Formula; Space group; System; measured; Method; Remark; Result
Y2GaSi2; P4/mbm; -; -; HSE06; -; bulk modulus 76 GPa
Ni3Zn; Pm-3m; with the lattice vectors of Ni3Al; -; LDA (VWN); -; "density of states within about 0.2 eV of the Fermi level 1.202 states/eV per atom; mean Fermi velocity 2.229 10⁵ m/s; spin polarisation near the Fermi level -29.27 %; largest spin moment on one atom 0.380 μB"
AgRh4Ti5; P4/mmm; -; -; r2SCAN; -; density of states within about 0.2 eV of the Fermi level 1.121 states/eV per atom
CsGaCdBr6; P312; on the lattice of CsScCdBr6; -; HSE06; -; "mean distance to the nearest neighbour 2.722 Å; mean distance from the Ga site to its 6 nearest neighbours 2.568 Å"
Sr2TeI2; P-3m1; -; -; PET-MAD-S 1.6+D3(BJ) (machine-learned potential); -; "shear modulus (Hill average) 8.80 GPa; Young's modulus (Hill average) 22.53 GPa; elastic constant C11 34.53 GPa; elastic constant C12 11.64 GPa; elastic constant C13 11.58 GPa; elastic constant C33 20.06 GPa"
Hf2TiZrN4; P2/m; -; -; PBEsol; -; phonon-limited resistivity at 300 K 16.6 μΩ cm
Mg2PtSn; P4/mmm; -; -; vdW-DF3-opt2; -; volume 19.4 Å³ per atom
LaCr2Si2C; P4/mmm; +0.5% axial strain in the [001] direction; -; PBEsol; -; volume 14.2 Å³ per atom
MoCu; Pmmn; with the lattice vectors of TaCu; -; rSCAN; -; calculated band gap 0.00 eV
SrAgIn2Ge; I4mm; -; -; LDA; -; formation energy -0.41 eV per atom
Rh7Co; Fm-3m; -; -; PBEsol; not the ground state; bulk modulus 279 GPa
Mg6GaAl; P4/mmm; -; -; r2SCAN; -; "resistivity from phonons at 300 K (in the basal plane) 7.308 μΩ cm; resistivity from phonons at 300 K (along c) 7.676 μΩ cm; electron-phonon coupling constant λ 0.412; electrons' mean free path at 300 K 13.54 nm"
BaLi2Se2; I4/mmm; -; -; r2SCAN; -; formation energy -1.78 eV per atom
W6PtAg; Pm-3; on the lattice of Nb6PtAg; -; WC; -; calculated band gap 0.00 eV
Na2RbRhCl6; R3; -; -; r2SCAN; without LO-TO splitting; highest zone-center phonon 308 cm⁻¹
In2Ga2S3Te; P3m1; -; -; HSE06+D3(BJ); -; "calculated smallest direct gap 1.117 eV; hole mass (harmonic mean over directions) 0.281 m_e"
Ga3NPSb; P3m1; at 4 GPa; -; PBEsol; -; lowest optical phonon at the zone centre (negative if imaginary) 38.12 cm⁻¹
Bi2Sn2O7; C2/m; -; -; MACE-MPA-0 (machine-learned potential); -; volume 17.7 Å³ per atom
HfCu3SeS3; R3m; -; -; r2SCAN; -; calculated band gap 0.00 eV
manganese disulfide (MnS2); R-3m; -; MnS2 (Pa-3): ordered moment 5 μB (for Mn, 4.2 K); PBEsol+SOC; -; "density of states within about 0.2 eV of the Fermi level 0.286 states/eV per atom; largest spin moment on one atom 2.884 μB; largest orbital moment on one atom, in size 0.001 μB"
La2PtCuGe2; P-6m2; -; -; HISS+SOC; -; calculated band gap 0.00 eV
Pb2C; I-4m2; -; -; r2SCAN; -; formation energy 1.02 eV per atom
LuFCl2; C2/c; at 4 GPa; -; r2SCAN; without LO-TO splitting; highest zone-center phonon 515 cm⁻¹
Fe9Ge; C2/m; at 5 GPa; -; HSE06; -; volume 12.1 Å³ per atom
SnSi2O6; Ima2; -; -; MS0; doubtful: it includes the strain energy of another functional's geometry; formation energy -2.41 eV per atom
D03 Fe3Ga; Fm-3m; at 4 GPa; -; HISS; -; magnetic moment 2.22 μB per atom
ScIn2N3; P-3m1; ε_biax = -1.5% in the (0001) plane; -; PET-OMat-S+D3(BJ) (machine-learned potential); -; "energy relative to the unstrained cell 7.080 meV/atom; mean in-plane stress, positive in tension -6.341 GPa"
W2Se3Te; P-6m2; -; -; PET-OMAD-S+D3(BJ) (machine-learned potential); -; "shear modulus (Hill average) 49.13 GPa; Young's modulus (Hill average) 120.1 GPa; elastic constant C11 196.6 GPa; elastic constant C12 49.05 GPa; elastic constant C13 25.26 GPa; elastic constant C33 98.65 GPa"
cobalt aluminide (CoAl); P4/mmm; -; CoAl (Pm-3m): formation enthalpy -113 kJ/mol; MS0; -; formation energy -0.70 eV per atom
gallium niobate (GaNbO4); Cmcm; -; -; HSE06; -; calculated band gap 5.21 eV
strontium hexafluorotitanate (SrTiF6); R-3; -; -; mBEEF; -; formation energy -3.90 eV per atom
tetracyanoethylene (C6N4); P21/c; at 2 GPa; -; rVV10; without LO-TO splitting; highest zone-center phonon 2264 cm⁻¹